the reaction CH3C(CH2)N* → CH3C(CH)N* + H* on NiSi(010) by non-spin-polarized r²SCAN+rVV10//rev-vdW-DF2 in VASP (remark: the same calculation in rev-vdW-DF2 missed its lab check; these minima needn't be the lowest) → Ea,fwd (from the adjacent pre-TS minimum) 0.804 eV, reverse barrier height measured from the first local minimum past the saddle point 0.455 eV